SiC* → C* + Si* on Ru(0001) | harmonic transition-state theory on RPBE//rev-vdW-DF2 | log10 of the rate constant of the forward reaction in s⁻¹ at 200 °C 8.5 | log10 of the rate constant of the forward reaction in s⁻¹ at 300 °C 9.2 | log10 of the rate constant of the forward reaction in s⁻¹ at 400 °C 9.7 | lg(k_rev/s⁻¹) at 300 °C, site-normalised, unit coverages 7.4
elementary step *AlF → *Al + *F on Mo(110) | harmonic transition-state theory on r²SCAN+rVV10//rev-vdW-DF2 (remark: the same calculation in rev-vdW-DF2 missed its lab check on barriers) | log10 of the rate constant of the forward reaction in s⁻¹ at 200 °C -0.7 | log10 of the rate constant of the forward reaction in s⁻¹ at 300 °C 1.6 | log10 of the rate constant of the forward reaction in s⁻¹ at 400 °C 3.2 | lg(k_rev/s⁻¹) at 300 °C, site-normalised, unit coverages 7.6 | log10 of the reactive uptake coefficient per gas-surface collision at T = 300 °C 0.0